r2SCAN with semicore states gives a Zn atom (bonded to 4 O at 1.92 to 2.01 Å) in reduced-density amorphous InGaZnO₄ (ρ = 4.75 g cm⁻³) (defect-free, quenched sample 8) (remark: such values missed their lab check; a learned potential made the glass) a quadrupole coupling C_Q of ⁶⁷Zn of 34.4 MHz.
transition-state theory on rev-vdW-DF2//r2SCAN+rVV10 gives diethyl disulfide adsorbed on amorphous SiO2 with 4.1 OH per nm² (1.45 nm² cell, gas at 10 Pa) (remark: not checked against measurements; one patch of a glass that a learned potential made; the slab has a lower form) a log10 of the equilibrium fractional coverage by the intact molecule, ignoring reactions (250 °C) of -4.0.